At the r2SCAN+rVV10 with dielectric-dependent hybrid r2SCAN band edges level, a film of cubic ZnSe(110) on tetragonal CuAlSe2(110) (remark: this method missed its lab check) shows a conduction band offset of ZnSe with respect to CuAlSe2 of -0.51 eV.

At the r2SCAN+rVV10 level, tetragonal WSi2(110) on a tetragonal CoPt(101) substrate shows a work of separation per unit area of 4.34 J m⁻², a closest atomic contact across the interface of 2.46 Å and a ΔΦ (WSi2 relative to CoPt) of -0.83 eV.

At the r²SCAN level, a NiSi/GaP(100) Schottky junction shows a specific interface energy γi of 1.32 J m⁻².

At the HSE06 + spin-orbit coupling level, the InP0.875As0.125/MgTe0.375S0.625 heterojunction on InP(110) (remark: this method failed a lab check: barrier for electrons) shows a conduction band offset of MgTe0.375S0.625 with respect to InP0.875As0.125 of 0.954 eV.

At the r2SCAN+rVV10 level, rhombohedral GeTe(11-20) on an orthorhombic YF3(010) substrate shows a work of separation per unit area of 0.22 J m⁻², a closest atomic contact across the interface of 2.89 Å and an interface dipole Δ of 0.10 eV.

According to r2SCAN+rVV10 with HSE06 band edges, a film of cubic Ir3Ge7(110) on tetragonal InGaSb2(100) [zincblende (110)] (remark: this method failed a lab check: a barrier's change between two metals on one substrate) has an n-type SBH of 0.14 eV and a p-type SBH of -0.03 eV.

At the dielectric-dependent PBE0 level, the a-ZrO2/ML MoS2 insulator-semiconductor interface (remark: a learned potential made the glass; this method failed its lab check) shows a computed dielectric film band gap (Eg) of 5.448 eV.

At the r²SCAN level, ZrSi(001)/Si(111) contact with B dopant atoms on interfacial Si sites (1.95×10¹⁴ cm⁻²) (remark: a nearly equal site gives another shift; the contact is strongly strained; a lone dopant may differ; an idealized interface; this method failed its lab check) shows an energy on the substitutional site in the interior of Si relative to the main interface site of 0.69 eV, an energy change on moving the solute from the main interface site to a substitutional site in the 6th Si atomic layer of 0.54 eV, a solute energy relative to the main interface site (Si site, third atomic layer on the Si side) of 0.32 eV, a ΔE (substituting for Si in Si atomic layer 2, relative to the main interface site) of 0.00 eV, a ΔE vs. main interface site (Si site, atomic layer 1 of Si) of 0.14 eV and a ΔE vs. main interface site (Si site, ZrSi atomic layer 1) of 0.03 eV.

According to r2SCAN+rVV10, tetragonal TaAs(103) on a cubic SiGe(110) substrate (remark: this method failed a lab check: work of separation) has a work of separation per unit area of 1.59 J m⁻².

According to r²SCAN, a BaTc/a-HfO2 gate stack (remark: a learned potential made the glass; this method failed a lab check: effective work function on HfO₂) has an effective gate work function φm,eff of 3.263 eV.

According to r2SCAN+rVV10 with HSE06 band edges, a film of hexagonal BN(0001) on orthorhombic NaAlF4(010) has a valence band offset of BN with respect to NaAlF4 of 3.47 eV and a conduction band offset of BN with respect to NaAlF4 of -0.31 eV.

According to r2SCAN+rVV10 with HSE06 band edges, the ZrSeS/W0.25Mo0.75Se2 vdW heterojunction has a conduction band offset of ZrSeS with respect to W0.25Mo0.75Se2 of -1.064 eV.